Q: What does GFN1-xTB (tight binding) give for GeTi3O8 (R3m)?
A: The computed band gap is 3.22 eV.

Q: What does PBE give for willemite-II Si3N4 (I-43d) (strained +1.12% in shear between [001] and [110])?
A: The lowest optical phonon at the zone centre (negative if imaginary) is 276.4 cm⁻¹, the mean electronic relative permittivity is 4.693 and the long-wavelength refractive index (mean over directions) is 2.166.
When unstrained Si3N4 (amorphous) is measured, the electronic permittivity is 3.8 and the refractive index is 2.05 (infrared).

Task: estimate the PBEsol result for LaIrGe (I4_1md).
Answer: density of states within about 0.2 eV of the Fermi level 0.493 states/eV per atom

Q: What does SevenNet-l3i5 (machine-learned potential) give for ordered Hf0.5Ti0.5C (Pmmn) (+2.25% isotropic strain within the (010) plane)?
A: The volume is 11.9 Å³ per atom.

Task: estimate the MACE-MPA-0 (machine-learned potential) result for MnP-type NiSi (Pnma) ((001)-plane biaxial strain: +2.4%, cell clamped out of plane).
Answer: energy relative to the unstrained cell 15.57 meV/atom and mean in-plane stress, positive in tension 8.057 GPa

Task: estimate the PBEsol result for CeO (R3m) (pressurized to 3 GPa) (remark: not the ground state).
Answer: largest spin moment on one atom 0.786 μB

Task: estimate the PBEsol+U result for rutile TiO2 (remark: doubtful: it includes the strain energy of another functional's geometry).
Answer: energy relative to the P3121 structure -151.5 meV/atom

Task: estimate the HSE06@PBE result for ordered Sn0.125Si0.875 (P-43m) (+1.5% uniaxial strain parallel to [110]).
Answer: computed band gap 0.65 eV

Task: estimate the GFN1-xTB (tight binding) result for In3GaN3As (Amm2) (remark: without LO-TO splitting).
Answer: highest zone-center phonon frequency 448 cm⁻¹

Q: What does PBEsol give for MnFePtNi (P4mm)?
A: The volume is 12.6 Å³ per atom.

Q: What does rev-vdW-DF2 give for PbSnSSe (Amm2) (-3% uniaxial strain parallel to [100])?
A: The volume is 26.2 Å³ per atom.

Task: estimate the PBE+D3(BJ) result for CdCl2 (R-3m) (+4.5% isotropic strain within the (0001) plane).
Answer: lowest optical phonon at the zone centre (negative if imaginary) 126.4 cm⁻¹, mean electronic relative permittivity 3.475, long-wavelength refractive index (mean over directions) 1.864 and birefringence (extraordinary less ordinary index) -0.191
In the lab, unstrained CdCl2 (R-3m) shows a refractive index of 1.85 (at 589 nm, middle principal value).

Task: estimate the PBEsol+SOC result for ordered Sn0.5Ge0.2Si0.3 (R3m) (-1.5% uniaxial strain parallel to [0001]) (remark: doubtful).
Answer: density of states within about 0.2 eV of the Fermi level 0.108 states/eV per atom

Q: What does RPBE give for Cu3P (P-3m1)?
A: The density of states within about 0.2 eV of the Fermi level is 0.250 states/eV per atom.

Task: estimate the LDA result for YScInN3 (P3m1) (strained +1.2% in shear between [11-20] and [0001]).
Answer: computed band gap 1.06 eV

Q: What does revPBE give for ScS (Fm-3m) (same cell size and shape as SmS)?
A: The density of states within about 0.2 eV of the Fermi level is 0.827 states/eV per atom and the mean Fermi velocity is 5.033 10⁵ m/s.